Calculations on a (11-20) slab of NiAs-type PtBi (d_slab = 4.3 Å) with PBE yield a work function of 3.42 eV.